Simulation summary

AlN, aluminum-site cobalt (CoAl), charge -1, spin 3/2, about C3v symmetry, nucleus: Al with 4 N at 1.84 to 1.91 Å, 3.06 Å from the atom with the most spin, mean of 3 alike
functional: r2SCAN on HSE06 geometries
remark: the isotropic part lacks core polarization
isotropic ²⁷Al hyperfine coupling a: 1.57 MHz
axial ²⁷Al hyperfine coupling b (A∥ = a + 2b): 0.64 MHz

α-Al2O3 (space group R-3c), C on Al's site next to Ge on Al's site, charge -1, spin 1/2, about C3 symmetry, nucleus: Al with 6 O at 1.89 to 1.94 Å, 2.95 Å from the atom with the most spin
functional: r2SCAN on HSE06 geometries
remark: this charge is never the stable one; the isotropic part lacks core polarization
isotropic ²⁷Al hyperfine coupling a: -12.8 MHz
axial ²⁷Al hyperfine coupling b (A∥ = a + 2b): 1.00 MHz

rutile TiO2 (space group P42/mnm), Al on Ti's site next to Mg on Ti's site, charge 0, spin 1/2, about C1 symmetry, nucleus: Al with 6 O at 1.77 to 2.04 Å, part of the defect, 2.04 Å from the atom with the most spin
functional: DD-PBE0 on HSE06 geometries
remark: a lower, rearranged state exists; the isotropic part lacks core polarization
isotropic ²⁷Al hyperfine coupling a: -8.42 MHz
axial ²⁷Al hyperfine coupling b (A∥ = a + 2b): 1.12 MHz